First-principles data

WMoO6 [P21/m] was studied in rev-vdW-DF2, where its calculated band gap equals 1.1 eV.

Within DFT-PBEsol, GeOSe [P2_13] is found to have a density of 6.333 g/cm³, a mean distance to the nearest neighbour of 2.177 Å, a lattice constant a of 5.602 Å and a mean distance from the Ge site to its 3 nearest neighbours of 2.028 Å.

Within DFT (LDA), InGaSSe [P3m1] ((0001)-plane biaxial strain: +4.5%, cell clamped out of plane) is found to have a calculated smallest direct gap of 0.339 eV.

LiAgB2Si2 [P-3m1] (at a pressure of 1.5 GPa) was studied in DFT-PBE, where its calculated band gap equals 0.0 eV.

In2Ga2As3Bi [P3m1] was studied in DFT-PBEsol, where its formation energy equals -0.1 eV/atom.

Within DFT-PBE, CuAu-ordered Ga0.5Al0.5N [P-4m2] (+3% [001] uniaxial strain) is found to have a mean transverse strain of -0.974 %.

ordered Hf0.5Zr0.5O2 [P-4m2] (at a pressure of 4 GPa) was studied in DFT-r2SCAN, where its calculated band gap equals 4.9 eV.

Within DFT-PBE, FeNiO2 [P4/mmm] is found to have a volume of 10 Å³/atom.

A free-standing 2D crystal of indium monosulfide (InS) was studied in HSE06@PBE, where its ionization potential equals 6.9 eV.

Within PET-MAD-S 1.6 (machine-learned potential), In2GaAlSe6 [R3] (-1.5% uniaxial strain along [11-20]) is found to have an energy relative to the unstrained cell of 1.213 meV/atom and a uniaxial stress, positive in tension of -1.118 GPa.

Hg3SeTe2 [Imm2] was studied in Stillinger-Weber (force field), where its volume equals 32 Å³/atom.

Within DFT-PBEsol, tetragonal CaTiO3 [I4/mcm] (-3% uniaxial strain along [110]) is found to have a hole mass (harmonic mean over directions) of 0.651 m_e.

Within MACE-MPA-0 (machine-learned potential), SrMnSn2 [I4/mmm] (remark: not the ground state) is found to have a formation energy of -0.2 eV/atom.

Within DFT-PBE, alpha-quartz SiO2 [P3221] (-1% biaxial strain in the (0001) plane) is found to have a lowest optical phonon at the zone centre (negative if imaginary) of 116.3 cm⁻¹.

CoNiAl2 [Fm-3m] was studied in optB88-vdW, where its lowest optical phonon at the zone centre (negative if imaginary) equals 188.1 cm⁻¹.

Within MACE-MPA-0 (machine-learned potential), Co5Pd3SiGe3 [P3m1] is found to have a lowest optical phonon at the zone centre (negative if imaginary) of 49.18 cm⁻¹.